First-principles data

Formula, Symmetry, Case, Functional, Average outward displacement of the defect's nearest neighbors [Å], Largest displacement magnitude among host-lattice atoms [Å]
rhombohedral BiFeO₃, R3c, "neutral Fe antisite on the Bi site, supercell of 30 atoms", DFT-PBE, -0.189, 0.309